Computed values

BaMgC2O6 (R-3m) (+1.5% biaxial strain in the (10-10) plane) was studied in PBE, where its hole mass (harmonic mean over directions) equals 1.885 m_e, its energy relative to the unstrained cell equals 1.987 meV/atom and its mean in-plane stress, positive in tension equals 1.904 GPa.

CdPb3O4 (P4mm) (constrained to the CdSn3O4 lattice) was studied in PBE+D3(BJ), where its hole mass (harmonic mean over directions) equals 0.896 m_e.

Sr3ZrHfTiO9 (Amm2) was studied in r2SCAN, where its hole mass (harmonic mean over directions) equals 1.427 m_e.

W2Se3Te (Imm2) (-1% biaxial strain in the (010) plane) was studied in PBE+D3(BJ), where its hole mass (harmonic mean over directions) equals 0.576 m_e, its energy relative to the unstrained cell equals 2.867 meV/atom and its mean in-plane stress, positive in tension equals -2.160 GPa.

Within PBEsol, Ga2AsP (Cm) (-1% uniaxial strain parallel to [001]) is found to have a hole mass (harmonic mean over directions) of 0.185 m_e, an energy relative to the unstrained cell of 1.177 meV/atom and a uniaxial stress, positive in tension of -1.637 GPa.

Sc2Al5BN8 (P3m1) was studied in PBE, where its hole mass (harmonic mean over directions) equals 1.742 m_e.

Within optB88-vdW, Ga2Al2PAs3 (P-4m2) (-0.5% biaxial strain parallel to (001)) is found to have a hole mass (harmonic mean over directions) of 0.193 m_e.

Within PBE, cubic double perovskite Ba2BiTaO6 is found to have a hole mass (harmonic mean over directions) of 0.368 m_e.